DFT results

Crystal & Space group & Case & Theory & Result \\
\hline
Ga4Zn2YCa & No. 38 & - & DFT (PBEsol) & density of states within about 0.2 eV of the Fermi level 0.346 states/eV per atom \\
wolframite-type NiMoO4 & P2/c & spins parallel & PBEsol+SOC & magnetic moment 0.33 μB per atom \\
Co2Cu3Mo & No. 187 & - & HLE17 & magnetic moment 0.55 μB per atom \\
InAu3Mg4 & No. 166 & - & DFT (PBEsol) & lowest optical phonon at the zone centre (negative if imaginary) 34.26 cm⁻¹ \\
PdS5 & No. 12 & - & DFT (PBEsol) & mean distance from the S site to its first shell of neighbours 2.305 Å \\
ordered AlAs0.25Sb0.75 & No. 121 & - & HSE06 hybrid DFT & electron effective mass 0.23 electron masses \\
Pb2Ba3Ge2 & No. 71 & - & PET-OMat-S (machine-learned potential) & formation energy -0.48 eV per atom \\
ScMn2Ga4 & I4/mmm & - & AM05 & density of states within about 0.2 eV of the Fermi level 0.633 states/eV per atom; spin polarisation near the Fermi level -2.00 %; largest spin moment on one atom 2.408 μB \\